Calculated properties

| Formula | Case | Theory | Remark | Result |
|---|---|---|---|---|
| β-phase PbF2(111) | ligand transfer F* + HCl → Cl* + HF, which hands Cl to a top Pb atom (originally bonded to 7 F), in-plane supercell area: 1.35 nm2 | ωB97M-V//r2SCAN+rVV10 | r2SCAN+rVV10 missed its lab check on barriers; a higher saddle may lie on the way; no saddle was found; other bonds change too | overall barrier (largest rise from any state to a later one, desorption included) 0.66 eV |
| cubic yttria | Bi_Y center, Y site type: 6 × O at mean 2.28 Å, spin polarization 1 μB at q = -1 and 0 μB at q = -2, metastable minimum used for q = -1 | HSE06 + one-dimensional multiphonon theory | one charge is never the lowest (negative U); other routes probably dominate; such values missed their lab check badly, and real capture can be far faster | direct multiphonon capture cross-section at 300 K (electron capture at charge -1) 9e-18 cm²; direct multiphonon capture cross-section at 150 K (electron capture at charge -1) 3.2e-18 cm²; direct multiphonon capture cross-section at 450 K (electron capture at charge -1) 1.3e-17 cm²; direct multiphonon capture coefficient at 300 K (electron capture at charge -1) 1.5e-10 cm³/s; activation energy of the capture cross-section near 300 K (electron capture at charge -1) 0.03 eV |
| hydroxylated monoclinic ZrO2(-111) surface (4.5 bridging OH/nm²) | Cl atom (bonded to B; accepting an H bond from O) of intact adsorbed BCl3, adsorbed at an areal density of 0.75/nm² | r2SCAN+rVV10 | a bond of the surface opens | bond length Cl-B 1.89 Å; hydrogen-bond length from H to its acceptor (accepted from O) 2.32 Å; height above the adsorbate-free surface's top heavy atom 1.2 Å |
| single Mo adatom on Ta(110) covered by one pseudomorphic Ru layer | - | PBEsol | not checked against measurements; the adatom is metastable, as it's lower once it enters or rearranges the surface; it may sink or react before it hops; the clean slab's structure differs between functionals; the added element's arrangement is assumed | barrier for exchange with a surface atom 0.573 eV |